According to hybrid DFT (HSE06), an interstitial H atom in orthorhombic PbZrO3 (remark: a lower state may be missing; the carriers may be the host's own; a charge may not be stable; a further charge may be stable) has a lowest stable charge state of -1 e.
According to harmonic transition-state theory on r²SCAN+rVV10//rev-vdW-DF2, the reaction Ni(acac)2* → Ni(CH3C(O)CHC(CH2)O)(acac)* + H* on Ni/Si-terminated NiSi(111) precovered with 3.9 CH3 per nm² (1.54 nm² cell, acac: acetylacetonate) (remark: the same calculation in rev-vdW-DF2 missed its lab check on clean surfaces' barriers; may be too fast, as any rise to the separated fragments isn't counted) has a log10(k1/s⁻¹), forward step, T = 200 °C of 1.4, a log10(k1/s⁻¹), forward step, T = 300 °C of 3.3 and a log10(k1/s⁻¹), forward step, T = 400 °C of 4.8.
According to HSE06 on r²SCAN geometries, an H atom (neighbours Zn at 1.71 Å (which has 3 O), In at 1.86 Å (4 O); nearest O at 2.67 and 2.78 Å) at interstitial H (charge -1; as H on metal; nearest metals Zn at 1.7 Å, In at 1.8 Å, In at 2.6 Å, In at 3.3 Å and Ga at 3.7 Å) in amorphous InGaZnO_x (In/Ga/Zn molar ratio 3/2/1) (remark: such values missed their lab check, which had only other elements; a learned potential made the glass; usually not the lowest form at this charge) has a C_Q(²H) of 0.070 MHz and a quadrupolar asymmetry parameter ηQ of 0.29.
According to r²SCAN on r²SCAN+rVV10 geometries, a C atom (bonded to 3 H and C) of intact adsorbed acetic acid on clean β-Ga2O3(010) slab (coverage 0.73 per nm²) (remark: the surface is metastable, as it has a lower form; at best metastable, as a reacted form is lower; a bond of the surface opens) has a Bader charge on C in the ground state of -0.01 e, a Bader charge on core-ionised C, counting the hole's positive charge of -1.14 e and a Bader electrons gained by the adsorbate upon core-hole creation (overestimates the charge transfer) of 0.23.
At the r²SCAN on HSE06 geometries level, a pair made of La on the Zr site and Ta on the Hf site in HfZrO4 (Pc) (polar orthorhombic phase, Hf and Zr in alternate (001) planes, charge +1, spin 1/2, about C1 symmetry, nucleus: O with 1 O at 2.07 Å, 1 Hf at 2.08 Å, 1 Zr at 2.12 Å and 1 La at 2.32 Å, with the most spin) (remark: a lower, rearranged state exists; in a test radical the isotropic part was over 25% off the all-electron value) shows an isotropic hyperfine interaction with the oxygen-17 nucleus of -83.2 MHz and an anisotropic part b of the ¹⁷O hyperfine interaction (A∥ = a_iso + 2b) of -81.1 MHz.
At the harmonic transition-state theory on r²SCAN+rVV10//rev-vdW-DF2 level, the reaction MoOCl3* + H* → MoOCl2* + HCl* on Mo(110) precovered with 10.7 H per nm² (1.12 nm² cell) (remark: the same calculation in rev-vdW-DF2 missed its lab check on clean surfaces' barriers; it may split as it lands; the barrier may be too high, as the path starts above the reactants' lowest state; the path's real top is probably higher; only an estimate, as no saddle converged; may be too fast, as any rise to the separated fragments isn't counted) shows a log10(kf/s⁻¹) at 200 °C, per site at unit coverages of -12.5, a log10(kf/s⁻¹) at 300 °C, per site at unit coverages of -7.5 and a log10(kf/s⁻¹) at 400 °C, per site at unit coverages of -4.0.
According to hybrid DFT (HSE06), a near-interface V_Al in a pseudomorphic Al0.25Ga0.75N/GaN(0001) heterostructure (1.0 Å into the Al0.25Ga0.75N from interface 2, the N face, (000-1), of GaN against Al0.25Ga0.75N, at a site bonded to 4 N) (remark: one site in one model; the defect moves or rebonds away from this site; this method missed its lab check) has a Fermi-contact term A_iso for N-14, atom of highest spin density, q = +2 of 66.0 MHz.
At the LAK on r²SCAN geometries level, a hydroxyl's H at interstitial H (charge +1) in Ga-Zn-O in the amorphous phase (Ga:Zn at. ratio 1:2) (remark: such values missed their lab check, which had only other elements; a learned potential made the glass; most sites include a lasting rearrangement of the glass) shows a ²H C_Q magnitude (mean of 27 sites) of 0.235 MHz, a min. absolute ²H QCC (C_Q, 27 sites) of 0.117 MHz, an upper end of the range of ²H C_Q magnitudes at 27 sites of 0.294 MHz, a standard deviation (1σ) of the magnitude of the ²H quadrupolar coupling constant C_Q over 27 sites of 0.047 MHz, a ²H nuclear quadrupole coupling constant C_Q for H on O coordinated to 1 Ga and 1 Zn (mean absolute value, 7 sites) of 0.211 MHz and a ²H nuclear quadrupole coupling constant C_Q for H on O coordinated to 1 Ga and 2 Zn (mean absolute value, 6 sites) of 0.206 MHz.
At the r²SCAN on r²SCAN+rVV10 geometries level, the reaction Si-Si + HCl → Si-Cl + H-Si of one molecule with one Si-Si bond in a-SiOₓ (x = 1.5, Si44O66 model) (at one 2.37 Å bond picked as typical, with the attacked Si bonded to 3 O and 1 Si, and the leaving Si to 2 O and 2 Si at angles of 99°, 109° and 117° to the bond) (remark: not checked against measurements; the glass is a bond-switching model) shows an energy of the unreacted molecule adjacent to the bond vs. the isolated molecule and guest-free glass of 1.12 eV.
According to LC-ωPBE-D3(BJ)/SMD//B3LYP-D4 with no outer waters and a literature proton hydration energy, the acid dissociation [Ca(H3SiO4)(H2O)6]⁺ ⇌ [Ca(H2SiO4)(H2O)6] + H⁺ in water (ligand, in any protonation state: silicate) (remark: the same calculation in ωB97M-V/SMD missed its lab check; the method's mean absolute error on like measurements is 4.1 log units) has a negative base-10 logarithm of the acid dissociation constant at 25 °C of 15.4.
According to HISS, a regular Hf-O bond in the near-interface region of HfO2 on the (001) surface of Si (1.7 Å into the amorphous HfO2 from interface 1, the upper (001) face of Si against HfO2, total charge 0, reaction: among the atoms of Hf-O + H2O, a step that breaks Si-O, Hf-O and O-H and forms Si-O, Si-O and O-H) (remark: one path at one site in one model; a more direct path may be much lower; the climb out of an intermediate well exceeds this barrier; more than one step, with one saddle converged; not checked against measurements) has an Ea,rev of 0.08 eV.
At the DFT (r2SCAN) level, BAs (F-43m) (in hydrostatic tension) shows a change in volume at 12% average linear strain of 40.5 %, a change in volume at 14% average linear strain of 48.2 %, a change in volume at 16% average linear strain of 56.1 %, a change in volume at 18% average linear strain of 64.3 % and a change in volume at 20% average linear strain of 72.8 %.
According to r²SCAN on r²SCAN+rVV10 geometries, a Cl atom (in Cl5Si2; bonded to Si; accepting an H bond from O; one of 4 alike) of the adsorbed product of the step O-H* + Si2Cl6 → O-Si(SiCl3)Cl2* + HCl (SiCl3 = trichlorosilyl) on (0001) face of hexagonal-phase La2O3 after hydroxylation, with OH at an areal density of 10.0 nm⁻² (coverage 0.83 per nm²) (remark: one of several forms of this termination; the surface is metastable, as it has a lower form; the product may have lower forms) has a Bader charge on Cl in the ground state of -0.76 e and a CLS_max − CLS_min for Cl 2p3/2 over like atoms (initial state) of 0.37 eV.
At the PBEsol on r²SCAN geometries level, an additional tin atom in the amorphous Ta4N5 matrix (relaxed from the largest voids, mean over sites) (remark: the same calculation in r2SCAN missed its lab check; a learned potential made the glass; other atoms move most in some hops; single hops understate the barrier to diffusion) shows a minimum migration energy for one hop of 1.91 eV.
According to PBEsol on HSE06 geometries, W on the Ti site in rutile TiO2 (charge 0, spin 1, about Cs symmetry, nucleus: Ti with 6 O at 1.99 to 2.06 Å, with the most spin) (remark: hardly checked against measurements for such a metal; much of the isotropic part may be the PAW potential's error; the orbital term is left out, and may be large) has an isotropic hyperfine parameter a for ⁴⁷Ti of 6.87 MHz.
At the PBEsol ΔSCF on r²SCAN+rVV10 geometries level, an Al atom (bonded to 3 O, and to O of the surface) of intact adsorbed Al(OMe)3 on hydroxylated α-Al2O3(0001), with 15.3 bridging OH per nm² (coverage 0.73 per nm²) (remark: its lab check passed, but had no case like this; its calibration, in a metal, may not carry over) shows an Al 2p3/2 core-level binding energy (CLBE, from the surface's pre-adsorption vacuum level, aligned to one measured peak) of 78.19 eV.
According to harmonic transition-state theory on r²SCAN+rVV10//rev-vdW-DF2, the reaction Ni(tmeda)Cl* + AlH3Cl* → NiH(tmeda)Cl* + AlH2Cl* on Al-terminated Ni2Al3(10-11) (tmeda: tetramethylethylenediamine) (remark: the same calculation in rev-vdW-DF2 missed its lab check on barriers; the barrier may be far too high, as the path may not begin at the reactant's lowest pose; only an estimate, as no saddle converged) has a log10(kf/s⁻¹) at 200 °C, per site at unit coverages of 6.1, a log10(kf/s⁻¹) at 300 °C, per site at unit coverages of 7.3, a log10(kf/s⁻¹) at 400 °C, per site at unit coverages of 8.2 and a log10(k_rev/s⁻¹) at 300 °C, per site at unit coverages of 7.7.
According to r²SCAN ΔSCF on r²SCAN+rVV10 geometries, an N atom (in C8H24N4Ta; bonded to 2 C and Ta; N-C 1.44 to 1.45 Å, N-Ta 2.04 Å; one of 2 alike) of reacted Ta(NMe2)5 (split into C8H24FN4Ta (with F from the slab, with no bond to the surface) and C2H6N (on Si)) on Si(100)-(2×1) with two F atoms per dimer, one at each end (coverage 0.85 per nm²) (remark: its lab check passed, but had no case like this; other products may be lower) has a N 1s core-level binding energy (CLBE, from the surface's pre-adsorption vacuum level, aligned to one measured peak) of 403.13 eV.
At the rev-vdW-DF2 level, the band of the Si-O stretch of OH bonded to Si (mixed with the motion of the slab's own bonds; bend of OH bonded to Si; the higher in wavenumber of 2 such; one mode per cell) at the reacting site before the step B-O-H* + Hf(NMe2)4 → B-O-Hf(NMe2)3* + HNMe2 (earlier: BCl3 binds at O-H and loses Cl as HCl, then H2O replaces the grafted group's Cl with OH, releasing HCl (twice)) on α-cristobalite SiO2(101) with a single-silanol density of 4.9 nm⁻² (1.6 nm² cell) shows an average length of the stretching bonds of 1.621 Å.
At the r²SCAN+rVV10 on rev-vdW-DF2 geometries level, an ordered monolayer of the alcohol C18H38O (R-OH → RO* + H*, R = octadecyl, H* on a surface anion) on adsorbate-free rutile-type GeO2(110) (4.2 molecules per nm², 3 per cell) (remark: this kind of calculation missed its lab check; sensitive to the slab's thickness; such changes were mostly too negative; protons moved, so the layer isn't quite the equation's product) shows a ΔWF upon coating (vacuum-level offset, band bending not included) of -2.29 eV.
At the hybrid DFT (HSE06) level, O_i near the HfO2/SiO2/Si0.75Ge0.25(001) interface (Si0.75Ge0.25 strained to Si) (0.0 Å into the Si0.75Ge0.25 from interface 1, the upper (001) face of Si0.75Ge0.25 against SiO2, bonded to 2 Si at charge 0, bonded to 2 Si at charge -2) (remark: one site in one model; shallow levels aren't counted; the defect moves or rebonds away from this site) shows a stable charge state q for EF anywhere in the Si0.75Ge0.25 band gap of 0.00 e.
According to DFT (r2SCAN), an O atom (bonded to 4 In at 2.13 to 2.30 Å) in amorphous In2O3 (defect-free, quenched sample 6) (remark: such values missed their lab check; a learned potential made the glass) has a ¹⁷O quadrupole coupling C_Q (eQV_zz/h) of 2.71 MHz and a quadrupolar asymmetry parameter ηQ of 0.60.
According to DFT (PBEsol), the band of the O-H stretch of OH bonded to Ga and In (one mode per cell) at the reacting site before the step O-H* + SiH3(NiPr2) → O-SiH3* + HNiPr2 on amorphous InGaZnO4 slab bearing 6.9 OH per square nanometer of surface (1.2 nm² cell) (remark: one small patch, and a learned potential made the glass) has an average length of the stretching bonds of 0.975 Å.
According to r²SCAN+rVV10, the etch step SF4(g) → F (on 1 Ge) + SF3 (on 1 Ge) (SF4 breaking its S-F bond) on bare Ge(111), with adatoms and rest atoms (2×2) (1.66 nm² cell) (remark: its k-points omit Γ, so the gap may be too wide) has a slab valence band maximum (VBM) including surface states, relative to vacuum, before reaction of -4.79 eV and a lowest unoccupied orbital energy of the initial slab on the absolute vacuum scale of -4.20 eV.
According to optB88-vdW//rev-vdW-DF2, c-C(CH2CH3)(SiH2)CHCHCHCH on CoSi2(110) with mixed Co/Si termination (remark: the same calculation in rev-vdW-DF2 missed its lab check) has a formation energy (gas-phase references: CH4, SiH4, H2) of 5.30 eV.
At the r²SCAN+rVV10 level, the band of the twist of NH2 bonded to Hf and Si (mixed with the N-N stretch of NH2 bonded to Hf and N; wag of NH2 bonded to Hf and N; the higher in wavenumber of 2 such; 2 modes per cell) at the reacting site after the step N-HfCl3* + N2H4 → N-HfCl2(NHNH2)* + HCl (earlier: HfCl4 binds at N-H and loses Cl as HCl) on β-Si3N4(0001) functionalized with NH2 at 6.0/nm² and NH at 6.0/nm² (1.5 nm² cell) (remark: such values missed their lab check in r2SCAN+rVV10; the product may have lower forms) shows an intensity-weighted band center in the harmonic approximation of 1032 cm⁻¹ and a harmonic freq. (deuterated, H → D) of 881 cm⁻¹.
At the DFT (r2SCAN) level, an In atom (neighbours O at 2.05, 2.08, 2.12, 2.18 and 2.21 Å; nearest metal In at 3.03 Å; 2.67 Å from the defect) at interstitial H (charge +1; as a hydroxyl; nearest metals In at 2.6 Å, In at 2.7 Å, In at 2.7 Å, Zn at 2.9 Å and Ga at 2.9 Å) in amorphous InGaZnO_x (In/Ga/Zn molar ratio 5/1/6) (remark: such values missed their lab check, which had only other elements; a learned potential made the glass; includes a lasting rearrangement of the glass) shows a nuclear quadrupole interaction constant C_Q(¹¹⁵In) of -250 MHz and a quadrupolar asymmetry parameter ηQ of 0.38.
At the hybrid DFT (HSE06) level, an interstitial Ar atom in Al4Sb3As (P-43m) (an ordered alloy) (remark: a lower state may be missing; this method missed its lab check) shows an only thermodynamically stable charge state of 0.00 e.
At the harmonic transition-state theory on optB88-vdW//rev-vdW-DF2 level, the [CH3][N]1[Si]2[N]([CH3])[C]12[CH3]* → cyclo[C(CH3)N(CH3)SiN(CH3)]* step at the Ru(10-11) surface (remark: the same calculation in rev-vdW-DF2 missed its lab check on barriers; further bonds break past the saddle) shows a log10 kr (s⁻¹) for the reverse reaction at 300 °C of 11.6.
According to optB88-vdW//rev-vdW-DF2, C6H6 on Si-precovered (17.7 nm⁻²), Si-terminated Mo3Si(110) (1.35 nm² cell) (remark: the same calculation in rev-vdW-DF2 missed its lab check on clean surfaces; the search may have missed a lower arrangement of the layer) has an adsorption energy E_ads (negative = bound) of -0.75 eV and a change in adsorbate binding energy from the clean surface (positive = weakened, negative = strengthened) of -0.13 eV.
At the PBEsol on HSE06 geometries level, Cd on Sn's site in rutile SnO2 (P42/mnm) (charge +1, spin 3/2, about C1 symmetry, nucleus: Sn with 6 O at 1.99 to 2.12 Å, 2.12 Å from the atom with the most spin) (remark: another electronic state than HSE06's; the isotropic part lacks core polarization) shows a ¹¹⁹Sn isotropic hyperfine parameter of 57.1 MHz and an anisotropic part (A∥ − a)/2 of the ¹¹⁹Sn hyperfine interaction of 0.45 MHz.
At the hybrid DFT (HSE06) level, Co on Ta's site in ferroelectric LiTaO3 (R3c) shows a closest cobalt–oxygen distance, charge state -3 of 2.03 Å and a displacement of Co from the lattice site in charge state -3 of 0.01 Å.